First-principles data

ωB97M-V/SMD//B3LYP-D4 with no outer waters run on aqueous [Mg(C6H5O2)(H2O)4]⁺, octahedral, singlet, ligand bound by 1 phenolic O and 1 phenolic OH, protonated at coordinated phenolic O; ligand, in any protonation state: catecholate finished: Wiberg bond order from Mg to the ligand's phenolic O = 0.12, Wiberg bond order from Mg to the ligand's phenolic OH = 0.08, Mg–O(water) Wiberg bond order = 0.09